First-principles data

crystal; symmetry; case; experiment; method; remark; result
orthorhombic TaRuNiCu; Pmmm; -2.4% biaxial strain in (001), no Poisson relaxation; -; MS0; -; "density of states within about 0.2 eV of the Fermi level 0.199 states/eV per atom; mean Fermi velocity 4.244 10⁵ m/s; energy relative to the unstrained cell 31.55 meV/atom; mean in-plane stress, positive in tension -16.82 GPa"
tetragonal MgNi₂Al; P4/mmm; uniaxial strain ε = +0.75% along [110]; -; DFT-LDA; -; "density of states within about 0.2 eV of the Fermi level 0.528 states/eV per atom; mean Fermi velocity 4.957 10⁵ m/s; energy relative to the unstrained cell 0.091 meV/atom; uniaxial stress, positive in tension 0.891 GPa"
triclinic BaBr₃; P-1; -; -; TASK; -; calculated band gap 2.55 eV
WRh5; P-62m; -; -; r2SCAN meta-GGA; -; "density of states within about 0.2 eV of the Fermi level 1.046 states/eV per atom; Drude plasma energy (mean over directions) 5.202 eV; Drude plasma energy (in the basal plane) 4.689 eV; Drude plasma energy (along c) 6.100 eV; resistivity times mean free path, ρλ (mean over directions) 7.822 10⁻¹⁶ Ω m²; resistivity times mean free path, ρλ (in the basal plane) 10.34 10⁻¹⁶ Ω m²"
rhombohedral Ba₃P₂Se₈; R-3m; -; -; r2SCAN+D3(BJ)-ATM; -; calculated band gap 0.88 eV
monoclinic Li₂ZnGeS₂Se₂; C2; -; -; DFT-LDA; doubtful; hole mass (harmonic mean over directions) 0.548 m_e
211 MAX phase Ti₂AlC; -; -; resistivity = 22.7 μΩ cm (ceramic), resistivity = 39 μΩ cm (300 K); GGA-PBEsol; -; "resistivity from phonons at 300 K (in the basal plane) 8.359 μΩ cm; resistivity from phonons at 300 K (along c) 34.08 μΩ cm; electron-phonon coupling constant λ 0.151; electrons' mean free path at 300 K 15.95 nm"
half-Heusler HfPtGe; F-43m; +1.6% equibiaxial strain in (111); -; B3PW91; -; calculated smallest direct gap 1.970 eV
wurtzite ZnSe; -; +1% strain along the [11-20] axis, no transverse cell relaxation; "unstrained ZnSe (F-43m): refractive index = 2.44 (at 2000 nm, 298 K); unstrained ZnSe (phase not stated): electronic permittivity = 5.9 (optical dielectric constant)"; PBEsol+U; -; "lowest optical phonon at the zone centre (negative if imaginary) 52.15 cm⁻¹; mean electronic relative permittivity 7.072; long-wavelength refractive index (mean over directions) 2.659"
orthorhombic Li₅NBr₂; Immm; under +2.25% shear between [010] and [100]; -; r2SCAN meta-GGA; -; calculated smallest direct gap 2.900 eV
NaYW2O8; I-4; on the lattice of NaBiW2O8; -; HSE06 hybrid DFT; -; calculated smallest direct gap 5.518 eV
TaIr2In; Fm-3m; -; -; DFT-LDA; -; formation energy -0.20 eV/atom
orthorhombic Ti₈PbGe₃; Imm2; under 7.5 GPa pressure; -; r2SCAN+SOC; -; density of states within about 0.4 eV of the Fermi level 0.674 states/eV per atom
orthorhombic ScInGaAl; Pmmm; -; -; r2SCAN+SOC; doubtful; mean Fermi velocity 6.289 10⁵ m/s
trigonal TaMo₂Si₂C₅; P3m1; -; -; HSE06 hybrid DFT; without LO-TO splitting; highest zone-center phonon 827 cm-1
monoclinic Ca₂CdBr₆; C2/m; -; -; PBEsol+D3(BJ)+SOC; -; calculated band gap 2.94 eV